DFT results

Calculations on Ti3Se2 (space group I4/mmm) with mBEEF yield an electronic density of states near the Fermi level (within about 0.2 eV) of 0.406 states/eV per atom.
With r2SCAN+SOC, we obtain for the (110) facet of MgScZnIn intermetallic (space group #216) (7.2 Å film) an electronic density of states near the Fermi level (within about 0.2 eV) of 0.567 states/eV per atom.
Calculations on a (101) film of Sc5Pd4Al (about 10 Å thick ({510} on the underlying cubic axes), with Rh for the outermost Pd) with DFT (PBEsol) yield an electronic density of states near the Fermi level (within about 0.2 eV) of 0.803 states/eV per atom.
Calculations on the (11-20) surface of Ni5Cu (space group P-6m2) (7.4 Å film) with HSE06 hybrid DFT (remark: doubtful: the cells may be in different spin or electronic states, so their differences needn't come from the stated change) yield an electronic density of states near the Fermi level (within about 0.2 eV) of 0.216 states/eV per atom, a spin polarization near the Fermi level of -0.26 % and a largest local spin magnetic moment μ_spin of 1.056 μB.
Calculations on CsCuF3 (space group I4/mcm) with r2SCAN meta-GGA yield an electronic density of states near the Fermi level (within about 0.2 eV) of 0.198 states/eV per atom.
With DFT (PBEsol), we obtain for MgPt5Zn4 intermetallic (space group #123) an electronic density of states near the Fermi level (within about 0.2 eV) of 0.215 states/eV per atom, a modulus of rigidity (Hill average) of 71.29 GPa, a modulus of elasticity (Hill average) of 189.8 GPa, an elastic constant C11 of 313.6 GPa, an elastic constant C12 of 95.76 GPa and an elastic constant C13 of 162.2 GPa.
With vdW-DF2, we obtain for VCr7 intermetallic (space group #139) an electronic density of states near the Fermi level (within about 0.2 eV) of 0.641 states/eV per atom.
Calculations on the (100) facet of BaPt2Zn2 intermetallic (space group #139) (4.3 Å film) with DFT (PBEsol) yield an electronic density of states near the Fermi level (within about 0.2 eV) of 0.415 states/eV per atom.